First-principles data

When Sr$_{2}$PbSiCl$_{2}$ (C2/c) is calculated with DFT (r2SCAN), the formation energy per atom is -1.4 eV atom⁻¹.

When ZrTiSi (Ima2) is calculated with rSCAN, the formation energy per atom is -0.7 eV atom⁻¹.

When CaPt$_{2}$Ge$_{2}$ (I4/mmm) is calculated with DFT-LDA, the formation energy per atom is -0.8 eV atom⁻¹.

When AgInGeO$_{4}$ (I$\bar{4}$) is calculated with r2SCAN+D3(BJ) (remark: doubtful: it includes the strain energy of another functional's geometry), the formation energy per atom is -1.4 eV atom⁻¹.

When SrMgAu$_{5}$ (I$\bar{4}$m2) is calculated with DFT (r2SCAN), the formation energy per atom is -0.6 eV atom⁻¹.

We ran DFT (r2SCAN) on RaPdF6 (R-3m) and found that its formation energy per atom is -2.6 eV atom⁻¹.

We ran hybrid DFT (HSE06) on W$_{3}$RhAl$_{4}$ (Cmmm) (remark: doubtful: it includes the strain energy of another functional's geometry) and found that its formation energy per atom is -0.2 eV atom⁻¹.

We ran MS-B86bl on TiVSn$_{2}$O$_{8}$ (Immm) (remark: doubtful: it includes the strain energy of another functional's geometry) and found that its formation energy per atom is -2.1 eV atom⁻¹.